Computed values

- amorphous HfO2 with a surface OH density of 6.7 nm⁻², N atom (bonded to C and N, and to Hf of the surface) of intact adsorbed 1,2,4-triazole, θ = 0.84 nm⁻²: HSE06 ΔSCF on r²SCAN+rVV10 geometries (remark: its lab check passed, but had no case like this; one small patch, and a learned potential made the glass) N 1s core ionization energy (relative to the vacuum level of the surface with no adsorbate, calibrated using one experimental peak) 405.23 eV
- H2 adsorbed on Ru(0001) with an H precoverage of 7.9 nm⁻², supercell area of 1.02 nm²: optB88-vdW//rev-vdW-DF2 (remark: the same calculation in rev-vdW-DF2 missed its lab check on clean surfaces) adsorption energy, with more negative values meaning stronger binding -0.45 eV